Computed values

| Compound | Space group | Case | Method | Remark | Result |
|---|---|---|---|---|---|
| tetragonal copper dialuminide | I4/mcm, tetragonal | migration of the hydrogen interstitial, slowest diffusion direction, in the (001) plane, tunneling neglected | PBEsol + harmonic transition-state theory on rescaled r2SCAN geometries and vibrations | not checked against measurements; in at least one functional the barrier is too small to resolve; rough, as the barrier is comparable to kT | log10 of the diffusivity in m²/s (100 °C) -11.6; log10 of the diffusivity in m²/s (400 °C) -9.3; log10 of the diffusivity in m²/s (800 °C) -8.3; activation energy of diffusion (Arrhenius slope at 400 °C) 0.37 eV; log10 of the diffusion prefactor D0 in m²/s (400 °C) -6.5 |
| Mo(110) with one Mo atom 4.4 Å below the surface replaced by F | - | F displaced from the lattice site after relaxation | r2SCAN+rVV10 on rescaled rev-vdW-DF2 geometries | the same calculation in rev-vdW-DF2 missed its lab check on pure metals | substitution energy (F taken from gaseous HF minus ½ H2, Mo returned to solid Mo) 3.76 eV |
| baddeleyite (zirconium oxide) | - | vacancy–nitrogen complex (V_O–N_O), global-minimum configuration found for each charge state | HSE06 | the supercell may bias an open shell's anisotropy; its two charges lie on unlike sites or axes; not checked against measurements | transition level above the valence band top at a hydrostatic volume change of -1.5% (0/-1) 4.422 eV; transition level above the valence band top at a hydrostatic volume change of +1.5% (0/-1) 4.382 eV; transition level above the valence band top at -2% biaxial strain in the (001) plane (0/-1) 4.553 eV; transition level above the valence band top at +2% biaxial strain in the (001) plane (0/-1) 4.297 eV; transition level above the valence band top at -1% strain under uniaxial stress along [100] (0/-1) 4.447 eV; transition level above the valence band top at +1% strain under uniaxial stress along [100] (0/-1) 4.354 eV |
| clean Ru(0001) | - | HfCl4 adsorbed on a full inhibitor layer of hexanethiol (bound by HexSH → C6H13S* + ½ H2; 5.7 per nm²), less one molecule per cell,, slab cell with a surface area of 1.57 nm² | transition-state theory on optB88-vdW//r2SCAN+rVV10 | not checked against measurements; with estimated vibrations | Arrhenius activation energy of molecular desorption (250 °C) 0.57 eV; log10 of the rate constant of molecular desorption in s⁻¹ (150 °C) 9.7; log10 of the rate constant of molecular desorption in s⁻¹ (250 °C) 11.0; log10 of the rate constant of molecular desorption in s⁻¹ (350 °C) 11.9 |
| hydroxylated monoclinic HfO2(-111) (2.3 terminal OH and 2.3 bridging OH per nm²) with adsorbed MoO2Cl2 | - | non-dissociative adsorption, θ = 0.76 nm⁻² | RPBE-D3//r2SCAN+rVV10 | not checked against measurements | adsorption energy (negative if bound) -1.52 eV |
| alpha-germanium monotelluride | - | nitrogen in an interstitial position (N_i) | DD-RSH-CAM | a charge may not be stable; a lower state may be missing; a further charge may be stable; this method missed its lab check | lowest stable charge -3 e |
| amorphous SiO2 surface with an OH density of 4.1 nm⁻² | - | reaction [C4H9O3P]H* + HfI4 → [C4H9O3P]HfI3* + HI at a full inhibitor layer of butylphosphonic acid (bound by BuPO3H2 + OH* → PC4H10O3* + H2O; 3.4 per nm²), slab cell with a surface area of 1.45 nm² | r2SCAN+rVV10 | not checked against measurements; one patch of a glass that a learned potential made; the slab has a lower form | transition-state energy (relative to the separated reactants) -1.45 eV; activation barrier (from the adsorbed state) 0.23 eV |
| amorphous In-Ga-Zn-O (In:Ga:Zn = 5:1:3) | - | mean spectrum of 32 random O atoms, pristine structure, 1 eV smearing, energy scale set by matching the ZnO peak to experiment | r2SCAN with a full core hole | not checked against measurements; a learned potential made the glass | peak cross-section of the O K-edge absorption (1st of 2 peaks) 0.91 Mb; peak cross-section of the O K-edge absorption (2nd of 2 peaks) 0.74 Mb |
| tetragonal Y-Au compound YAu2 | I4/mmm, tetragonal | - | PBEsol + Boltzmann transport with electron-phonon scattering | the same calculation in r2SCAN missed its lab check on Hall coefficients for a constant mean free path; the functionals disagree on the Hall coefficient's sign | ordinary weak-field Hall coefficient at 295 K (negative if electron-like) (field along a) -1.08 ×10⁻¹⁰ m³/C; ordinary weak-field Hall coefficient at 295 K (negative if electron-like) (field along c) 2.51 ×10⁻¹⁰ m³/C; ordinary weak-field Hall coefficient at 295 K (negative if electron-like) (averaged over directions) 0.119 ×10⁻¹⁰ m³/C |
| the gas-phase silylation MoCl5 + SiH4 → Mo(SiH3)Cl4 + HCl | - | - | ωB97X-D3(BJ) (ωB97X-V for some structures) | - | activation entropy at 298 K and 1 bar (from separated reactants, doublet path) -148.6 J/(mol K); zero-point contribution to the activation enthalpy (from separated reactants, doublet path) -0.9 kJ/mol |
| S_Co in FM Co(0001) (site depth 4.0 Å) | - | - | RPBE on rescaled rev-vdW-DF2 geometries | the same calculation in rev-vdW-DF2 missed its lab check on pure metals | substitution energy (S taken from gaseous H2S minus H2, Co returned to ferromagnetic solid Co) 1.16 eV |
| gaseous WSF | - | name: fluorosulfidotungsten | CCSD(T)//ωB97X-D3(BJ) | not checked against measurements; spin-contaminated | vertical ionization energy 9.18 eV |
| β-ZrF4(-111) | - | ligand transfer F* + Sn(acac)2 → acac* + SnF(acac), which hands acac to a top Zr atom (originally bonded to 6 F), 1.80 nm² cell | ωB97M-V//r2SCAN+rVV10 | r2SCAN+rVV10 missed its lab check on barriers; a lower path may exist; no saddle was found | overall barrier (largest rise from any state to a later one, desorption included) 1.40 eV |
| carbon-bridged OSG (SiCOH) with bridging CH2:O = 1:3 (model Si32C16O48H32) | - | one Xe atom, solute at rest in its lowest-energy site in one amorphous cell, centred 3.44 Å from the nearest atom of the solute-free host, minimum solute–host separation r(Xe–H) = 3.46 Å | r2SCAN+rVV10 | the glass is a bond-switching model | harmonic wavenumber of the guest with the glass held still (highest mode) 40 cm-1; harmonic wavenumber of the guest with the glass held still (2nd highest mode) 20 cm-1; harmonic wavenumber of the guest with the glass held still (3rd highest mode) 10 cm-1 |
| reaction 3 RhF6(g) + 17 SiH3Cl(g) → Rh3Si4(s) + 9/2 SiF4(g) + 17/2 SiCl2(g) + 51/2 H2(g) | - | - | r2SCAN+rVV10//rev-vdW-DF2 | this method missed its lab check, putting depositions too far uphill | electronic reaction energy -38.54 eV; reaction free energy with each gas at 1 bar (200 °C) -49.75 eV; reaction free energy with each gas at 1 bar (300 °C) -51.83 eV; reaction free energy with each gas at 1 bar (400 °C) -53.95 eV |
| a-InGaZnO4 (low density, 5.53 g/cc) | - | O atom (bonded to 3 In and 1 Zn; 3.35 Å from the defect) at an O vacancy holding one H (charge +1; as H on metal; the missing O was bonded to 1 Ga and 2 Zn; nearest metals Ga at 1.7 Å, Zn at 2.0 Å, Ga at 3.0 Å, Zn at 3.1 Å and Ga at 3.7 Å) | r2SCAN | such values missed their lab check; a learned potential made the glass | quadrupole coupling C_Q of ¹⁷O -2.54 MHz; field-gradient asymmetry η 0.66 |
| abstraction reaction ReF6 + H → ReF5 + HF in the gas phase | - | - | r2SCAN-D4//ωB97X-D3(BJ) | the same calculation in ωB97M-V missed its lab check on transition metals' reaction enthalpies; strong spin-orbit coupling is left out | reaction enthalpy at 298 K -137.6 kJ/mol |
| Ni substituting for Si at the (101) twin boundary in MnP-type NiSi | - | 0.99 solute atoms per nm² | r2SCAN | a lower structure may exist | shortest Ni-Si distance 2.32 Å; shortest Ni-Ni distance 2.34 Å; Bader charge of the Ni solute -0.17 e; expansion normal to the boundary, relative to the clean one 0.00 Å |
| [Ni(C2H2N3)(H2O)5]+ in water | - | octahedral, triplet, ligand bound by 1 ring N; ligand, in any protonation state: 1,2,3-triazole | B3LYP-D4/C-PCM with no outer waters | - | highest harmonic wavenumber 3825 cm-1 |
| gas-phase reaction ZnMeBr → ZnMe + Br | - | - | CCSD(T)//PBE0-D3(BJ) | - | bond dissociation enthalpy at 298 K 409.6 kJ/mol |
| AlN (wurtzite), Li content 2.08% and Ti content 4.17% of cation sites | - | zero external stress, random alloy modelled by one Al45Ti2LiN48 SQS, no domain walls | r2SCAN | not checked against measurements | elastic constant C11 387 GPa; elastic constant C12 137 GPa; elastic constant C13 109 GPa; elastic constant C33 348 GPa; elastic constant C44 118 GPa |
| two-atom system of uncharged Mn and Ge in free space | - | most stable electronic state found, E = 0 for the dissociated atoms | scalar-relativistic LDA | not checked against measurements | interaction energy (2 Å apart) -2.717 eV; interaction energy (2.2 Å apart) -3.081 eV |
| the aqueous cleavage of the Si-O bond of SiF3-OB(OH)2 (a cluster model of borosilicate glass) by F⁻ | - | 3 further explicit waters, etchant at 1 mol/L, associative path | PBE0-D3(BJ)/SMD//B3LYP-D4 | this method missed its lab check | Gibbs energy of the reactant complex relative to the separated reactants (25 °C) 9.7 kJ/mol; Gibbs energy of the first intermediate relative to the separated reactants (adduct, 25 °C) -33.7 kJ/mol; Gibbs energy of the second transition state relative to the separated reactants (Si-O forms, 25 °C) -10.4 kJ/mol; Gibbs energy of the second intermediate relative to the separated reactants (adduct, 25 °C) -25.6 kJ/mol; Gibbs energy of the third transition state relative to the separated reactants (3 H transfers, 25 °C) 1.6 kJ/mol; Gibbs energy of the third intermediate relative to the separated reactants (adduct, 25 °C) -14.7 kJ/mol |
| the gas-phase insertion B(CH3)3 + SiH2 → CH3B(CH3)SiH2CH3 | - | - | PBE0-D3(BJ)//ωB97X-D3(BJ) | - | reaction enthalpy at 298 K -211.4 kJ/mol |
| zincite (zinc(II) oxide) | - | substitutional antimony impurity at the zinc site (Sb_Zn), charge +1, atom: Zn with 4 O at 1.95 to 2.08 Å, 3.5 Å from the defect | r2SCAN | - | Bader charge of Zn (ground state) 1.28 e; change in the Bader charge of Zn (from the perfect crystal) 0.01 e |
| orthorhombic palladium antimonide (Pd2Sb) | Cmc21, orthorhombic | after r2SCAN structural relaxation, unit cell with a < c < b | r2SCAN+SOC + Boltzmann transport with a constant mean free path | the same calculation in r2SCAN missed its lab check | apparent carrier density from the size of the mean Hall coefficient at 295 K 3.50 ×10²² cm⁻³; Hall mobility at 295 K per nm of mean free path 0.629 cm²/(V s) |
| α-germanium monoselenide | - | substitutional lithium impurity at the germanium site (Li_Ge) | DD-RSH-CAM + a hydrogenic model with r2SCAN's band mass | this method missed its lab check | transition level above valence band (0/-1) 0.04 eV; transition level below conduction band (0/-1) 1.24 eV |
| model native oxide of Mo: a-MoO3, 4.1 OH nm⁻² | - | reaction MoCp2H2 → MoH(C5H5)2* + H* (MoCp2H2 = bis(cyclopentadienyl)dihydridomolybdenum), 1.46 nm² supercell, gas pressure 10 Pa | transition-state theory on rev-vdW-DF2//r2SCAN+rVV10 | this method missed its lab check on sticking probabilities; one patch of a glass that a learned potential made; the path was followed in a higher electronic state; with estimated vibrations | Arrhenius activation energy of the reaction from the adsorbed state (250 °C) 0.84 eV; log10 of the rate constant of the reaction from the adsorbed state in s⁻¹ (250 °C) 5.7; log10 of the reverse rate constant in s⁻¹ (250 °C) 12.4; log10 of the forward rate per site in s⁻¹, ignoring the reverse reaction (250 °C) 4.1 |
| gas-phase reaction AgEt → AgH + C2H4 | - | - | ωB97M-V//PBE0-D3(BJ) | not checked against measurements | activation enthalpy at 298 K (one step) 210.8 kJ/mol; Gibbs energy of activation at 298 K and 1 bar (one step) 213 kJ/mol; Gibbs energy of activation at 500 K and 1 bar (one step) 214 kJ/mol; Gibbs energy of activation at 700 K and 1 bar (one step) 215 kJ/mol |
| bimolecular gas-phase insertion step SiCl2 + SnCl4 → Sn(SiCl3)Cl3 | - | - | transition-state theory with Eckart tunneling on CCSD(T)//ωB97X-D3(BJ) | the same calculation in ωB97M-V missed its lab check on rates; overstated, as the saddle lies below the reactants; may be far slower at low pressure; its basis overbinds saddles with such heavy atoms, so the barrier is probably too low | log10 of the rate constant in cm³ molecule⁻¹ s⁻¹ (100 °C, high-pressure limit) -15.0; log10 of the rate constant in cm³ molecule⁻¹ s⁻¹ (200 °C, high-pressure limit) -15.0; log10 of the rate constant in cm³ molecule⁻¹ s⁻¹ (300 °C, high-pressure limit) -14.9; log10 of the rate constant in cm³ molecule⁻¹ s⁻¹ (400 °C, high-pressure limit) -14.8 |
| dissociative electron ionisation of isolated Ga(NH3) (products: Ga⁺, NH3, 2 e⁻) | - | - | B2GP-PLYP-D3(BJ)//ωB97X-D3(BJ) | not checked against measurements | thermochemical threshold energy at 0 K 6.30 eV |
| CsCl-type RuSi | Pm-3m | r2SCAN structure | HSE06 + Boltzmann transport with a constant relaxation time | the same calculation in r2SCAN missed its lab check on Hall coefficients for a constant mean free path; the mean Hall coefficient's sign depends on the scattering that is assumed | ordinary weak-field Hall coefficient at 295 K (negative if electron-like) -0.526 ×10⁻¹⁰ m³/C |